NiCoAl(1 1 0) (F4̄3m), thickness t = 3.9 Å by DFT-LDA (remark: doubtful: it includes the strain energy of another functional's geometry) -> surface energy γ 1.81 J/m²
PtPdGeSi(1 0 0) (Pmn2₁), thickness t = 7.2 Å by r²SCAN -> surface energy γ 1.39 J/m²
Hf2Zr2AuCu (C2/m), (100) surface, 16.9 Å film by PET-MAD-S 1.6 (machine-learned potential) -> surface energy γ 2.48 J/m²
diiron arsenide (Fe₂As) (P4/nmm), (1 0 0)-oriented surface, thickness t = 7.1 Å by WC (remark: doubtful: it includes the strain energy of another functional's geometry) -> surface energy γ 2.09 J/m²
Ta₃Mo₃N₄(1 1 0) (P4mm), thickness t = 8.6 Å by r²SCAN (remark: doubtful: it includes the strain energy of another functional's geometry) -> surface energy γ 2.36 J/m²
cubic aluminum phosphide(1 1 0), thickness t = 3.9 Å by CHGNet 0.3.0 (machine-learned potential) -> surface energy γ 0.57 J/m²
tungsten phosphide (WP) (I4₁md), (1 0 0)-oriented surface, thickness t = 9.6 Å by r²SCAN (remark: doubtful: it includes the strain energy of another functional's geometry) -> surface energy γ 2.37 J/m²
α-cristobalite silica(0 0 1), thickness t = 5.3 Å by GGA-PBEsol -> surface energy γ 2.04 J/m²; vs experimental value: SiO2 (amorphous): mean surface energy = 0.259 J/m² (296 K, surface in air, HF solution calorimetry)
aluminum antimonide (AlSb) (F4̄3m), (1 1 0)-oriented surface, thickness t = 4.4 Å by RPBE+D3 (remark: doubtful: it includes the strain energy of another functional's geometry) -> surface energy γ 0.58 J/m²
TaNbO5 (Cm), (010) surface, 7.7 Å film by GGA-PBEsol (remark: doubtful: it includes the strain energy of another functional's geometry) -> surface energy γ 0.79 J/m²
TiVSi₄(0 1 0) (Amm2), thickness t = 3.5 Å by PW91 (remark: doubtful: it includes the strain energy of another functional's geometry) -> surface energy γ 1.96 J/m²
ZrNb₃(0 1 0) (Cmmm), thickness t = 12.0 Å by ADP (force field) -> surface energy γ 1.27 J/m²